Computed values

Crystal; Symmetry; Method; Signed inversion gap at the G0W0 level (negative when bands are inverted) [eV]; G0W0 class margin [eV]
lead diselenide (PbSe2); I4/mcm; G0W0 from HSE06 with spin-orbit coupling; 1.28; 1.28
AuSe; C2/m; G0W0 from HSE06 with spin-orbit coupling; 1.96; 1.96
zinc germanium arsenide (ZnGeAs2); P-4m2; G0W0 from HSE06 with spin-orbit coupling; 0.46; 0.46